Formula  Case  Theory  Remark  Result
third transition state (TS3) in the mechanism by which H3PO4 breaks the Ga–As bond of Ga(OH)2(H2O)-AsH2 (a cluster representing GaAs) in water  4 further explicit waters, etchant at 1 mol/L, a path on which the metal first binds the new group; at this point: Ga-As breaks  ωB97M-V/SMD//B3LYP-D4  -  Ga-As Wiberg bond order (bond to the leaving group) 0.21; intrinsic atomic orbital charge on the central Ga 1.34 e; intrinsic atomic orbital charge on the leaving As 0.19 e
Hf(NEt2)4 adsorbed on β-Si3N4(0001) with 6.0 F and 6.0 NH per nm²  undissociated, 0.67 molecules/nm²  r2SCAN+rVV10  -  deformation energy of the surface 0.01 eV; deformation energy of the adsorbate 0.03 eV; interaction energy of the deformed adsorbate and surface -0.89 eV; nonlocal dispersion term of the adsorption energy -0.73 eV
gas-phase dissociative ionization e⁻ + C7F8 → C7F7 (SMILES F[C](F)c1c(F)c(F)c(F)c(F)c1F) + F⁺ + 2 e⁻  parent molecule: octafluorotoluene  B2GP-PLYP-D3(BJ)//ωB97X-D3(BJ)  this method's mean absolute error is over its lab check's limit; spin-contaminated  thermochemical threshold energy at 0 K 22.49 eV
reaction 19/6 NiAl(s) + NiCl2(g) → 5/6 Ni5Al3(s) + 1/3 [AlCl3]2(g)  -  rev-vdW-DF2  this method missed its lab check, putting depositions too far uphill  electronic reaction energy -3.48 eV; reaction free energy with each gas at 1 bar (200 °C) -2.82 eV; reaction free energy with each gas at 1 bar (300 °C) -2.69 eV; reaction free energy with each gas at 1 bar (400 °C) -2.56 eV
gas-phase dissociative ionization e⁻ + BCl2(Me-amd) → BCl2⁺ + Me-amd + 2 e⁻  Me-amd: N,N'-dimethylacetamidinato  PBE0-D3(BJ)//ωB97X-D3(BJ)  not checked against measurements  thermochemical threshold energy at 0 K 12.69 eV
a-In-Ga-Zn-O (In:Ga:Zn = 4:2:3) containing an H_i defect  N = 168 atoms, sample 5  HISS + transition-state theory with r2SCAN prefactors  a learned potential made the glass; the activation energy is too high, to judge by measurements; the highest saddle's energy is only estimated  activation energy of the defect's diffusivity (charge +1, 100 to 400 °C) 1.54 eV; log10 of the diffusivity's Arrhenius prefactor in cm²/s (charge +1, 100 to 400 °C) -0.1
reaction H2* → 2 H* on Si-terminated tetragonal MoSi2(112) precovered with 16.9 F per nm²  A = 1.24 nm²  harmonic transition-state theory on rev-vdW-DF2  this method missed its lab check on clean surfaces' barriers; the surface itself rearranges; the barrier may be too high, as the path starts above the reactants' lowest state; the layer rearranges into a higher form than its reference, and a lower one may exist; may include a further rebuilding of the surface; the saddle is mainly another motion than the bond's breaking  log10 of the forward rate constant in s⁻¹ (200 °C) -2.8; log10 of the forward rate constant in s⁻¹ (300 °C) -0.4; log10 of the forward rate constant in s⁻¹ (400 °C) 1.2; log10 of the backward rate constant in s⁻¹ (300 °C, per site at unit coverages) 3.0
gas-phase reaction SiEt4 → SiHEt3 + C2H4  -  ωB97M(2)//PBE0-D3(BJ)  not checked against measurements  activation enthalpy at 298 K (one step) 365.2 kJ/mol
the reaction SiCl2N(CH3)2* → SiClN(CH3)2* + Cl* on Si-terminated Mo3Si(110)  -  harmonic transition-state theory on RPBE//rev-vdW-DF2  -  log10 of the forward rate constant in s⁻¹ (200 °C) 8.8; log10 of the forward rate constant in s⁻¹ (300 °C) 9.6; log10 of the forward rate constant in s⁻¹ (400 °C) 10.1; log10 of the backward rate constant in s⁻¹ (300 °C, per site at unit coverages) 9.3
neutral Kr atom interacting with a neutral La atom in vacuum  lowest electronic state found, head-on collision, vs. center-of-mass energy  scalar-relativistic CCSD(T)  not checked against measurements  distance of closest approach (at 3000 eV) 0.4915 Å
HfO2/SiO2/Si(001)  Si atom (bonded to 3 O at 1.62 to 1.67 Å and 1 Si at 2.51 Å; 1.4 Å from the defect's centre; 2.4 Å into the amorphous SiO2 from the Si/SiO2 interface at the channel's upper face) at an O vacancy (charge 0; 2.2 Å into the amorphous SiO2 from the Si/SiO2 interface at the channel's upper face) in a stack  PBEsol ΔSCF on HSE06 geometries  atoms' shifts narrowly missed their lab check; one small model of the interface; the frozen core made Si's shifts 12% too large in test molecules; includes this model's interface dipole  core-level Si 2p binding-energy shift (relative to the mean line inside the Si without the defect) 2.90 eV; initial-state part of the Si 2p shift (relative to the mean line inside the Si without the defect) 1.46 eV; final-state (screening) part of the Si 2p shift (relative to the mean line inside the Si without the defect) 1.44 eV
gaseous AlMe(nPr)⁻  singlet, anion of: methyl(propyl)aluminium  ωB97X-D3(BJ)  -  zero-point energy 3.429 eV
atomic carbon on the Si-terminated (011) face of RhSi with the MnP structure (lattice axes b < a < c)  A = 1.58 nm²  rev-vdW-DF2  not checked against measurements  mean formation energy per adsorbate (0.6 per nm², against CH4(g) and H2(g)) 2.91 eV; mean formation energy per adsorbate (2.5 per nm², against CH4(g) and H2(g)) 2.84 eV
amorphous InGaZnO4 of low density (5.24 g/cm³)  O atom (neighbours Ga at 1.96 Å (which has 3 O), In at 2.15 Å (5 O), In at 2.29 Å (6 O), In at 2.33 Å (6 O); 3.37 Å from the defect) at an O vacancy holding one H (charge 0; as H on metal; the missing O was bonded to 2 Ga and 1 Zn; nearest metals Ga at 1.8 Å, Ga at 2.0 Å, Zn at 2.3 Å, In at 3.4 Å and In at 3.9 Å)  HSE06 on r2SCAN geometries  not checked against measurements; a learned potential made the glass; it may ionize in a larger cell; this form is never the stable one in HSE06  isotropic ¹⁷O hyperfine coupling -87.0 MHz; principal ¹⁷O hyperfine value (smallest in size) -75.0 MHz; principal ¹⁷O hyperfine value (middle in size) -75.0 MHz; principal ¹⁷O hyperfine value (largest in size) -112 MHz
anatase titania  silver incorporated on the titanium sublattice (Ag_Ti)  HSE06  -  distance from the Ag atom to its nearest neighbour, O (charge -2) 2.06 Å; displacement of the Ag atom from the lattice site (charge -2) 0.05 Å; distance from the Ag atom to its nearest neighbour, O (charge -3) 2.17 Å; displacement of the Ag atom from the lattice site (charge -3) 0.01 Å
the gas-phase protolysis RhCl(CO)2 + (CH3)3CNH2 → Rh((CH3)3CNH)(CO)2 + HCl  -  PW6B95-D3(BJ)//ωB97X-D3(BJ)  the same calculation in ωB97M-V missed its lab check on transition metals' reaction enthalpies  reaction enthalpy at 298 K 69.9 kJ/mol